RbK2VSe4 [I-42m] by r2SCAN+rVV10 → in-plane (ab) hole effective mass 1.3 mₑ, mh* along c 1.2 mₑ
CaPb2SnBr8 [P2/m] by r2SCAN+rVV10 → hole effective mass along the b axis 0.63 mₑ, m*h (15° off [101]) 0.80 mₑ, m*h (18° off [10−1]) 2.7 mₑ
Sc11Sb3O24 [P1] by r2SCAN → hole mass 4° off the a-axis 2.5 mₑ, hole effective mass at 14° from the b axis 7.5 mₑ, hole effective mass at 2° from the c* axis 10 mₑ
CdGe(PO4)2 [C2/m] by r2SCAN → hole effective mass along the b axis 1.2 mₑ, m*h (18° off [101]) 1.2 mₑ, m*h (11° off [10−1]) 6.2 mₑ
C12H11BrN2O2S [P-1] by r2SCAN+rVV10 → m*h (14° off [011]) 1.6 mₑ, m*h (8° off [01−1]) 6.3 mₑ, effective hole mass along a direction tilted 2° from the normal to the b–c plane 26 mₑ
MgNiO2 [P4/mmm] by r2SCAN+U → in-plane (ab) hole effective mass 2.0 mₑ, mh* along c 0.85 mₑ
Na3LiCrSbO6 [C2] by r2SCAN+U → hole effective mass along the b axis 4.4 mₑ, hole mass 3° off the a-axis 13 mₑ, hole effective mass at 3° from the c* axis 41 mₑ
VO2F [Pnma] by r2SCAN+rVV10 → mh* along c 1.2 mₑ, hole effective mass along the b axis 3.5 mₑ
KLaSiO4 [Pnma] by r2SCAN → mh* along c 1.8 mₑ, hole effective mass along the b axis 1.8 mₑ, a-axis hole effective mass 14 mₑ
Na2Sr7Al6F34 [C2/m] by r2SCAN → hole effective mass at 30° from the c* axis 11 mₑ
A-type Pr2O3 [P-3m1] by r2SCAN → in-plane (ab) hole effective mass 2.9 mₑ, mh* along c 1.4 mₑ
Zn5SeS4 [I-4m2] by r2SCAN → in-plane (ab) hole effective mass 0.66 mₑ, mh* along c 1.2 mₑ
Mg14MnCrO16 [Pmmm] by r2SCAN+U → a-axis hole effective mass 4.8 mₑ, mh* along c 34 mₑ
Ba2TiMoO6 [I4/mmm] by r2SCAN+U → in-plane (ab) hole effective mass 5.2 mₑ, mh* along c 2.8 mₑ
Rb2Li2CeTe4 [C2/m] by r2SCAN+rVV10 → hole effective mass along the b axis 1.4 mₑ, hole mass 6° off the a-axis 1.8 mₑ, hole effective mass at 6° from the c* axis 5.2 mₑ
Mg2CoH5 [I4mm] by r2SCAN → in-plane (ab) hole effective mass 0.82 mₑ, mh* along c 0.57 mₑ